Calculations on a neutral vacancy on the Sc sublattice (VSc) (site 1 of 2) in scandium sesquisulfide [C2/c] (30-atom cell) with r2SCAN yield an average nearest-neighbor outward relaxation at the defect site of 0.049 Å and a max. displacement of host atoms of 0.098 Å.
Calculations on Ti6NO [P-31c] with SevenNet-l3i5 (machine-learned potential) (remark: without LO-TO splitting) yield a highest-frequency Γ mode without LO–TO splitting of 488 cm⁻¹.